Simulation summary

| Formula | Space group | System | Theory | Theoretical VBM–CBM gap [eV] |
|---|---|---|---|---|
| rhombohedral AlInO3 | R3, #146 | - | HSE06@PBE | 4.05 |
| trigonal ordered Ta0.5Nb0.5C | P-3m1, #164 | (10-10) surface, 16.2 Å film | LDA | 0.00 |